baddeleyite-type hafnium oxide, Moᵢ center, charge +2, spin 1, about Ci symmetry, nucleus: Mo with 6 O at 2.05 to 2.37 Å and 2 Hf at 2.56 Å, part of the defect and with the most spin by PBEsol on HSE06 geometries (remark: transition-metal guests' couplings missed their lab check; the ground state is unsure; the orbital term is left out, and may be large) → isotropic ⁹⁵Mo hyperfine coupling a 33.1 MHz, axial ⁹⁵Mo hyperfine coupling b (A∥ = a + 2b) 12.6 MHz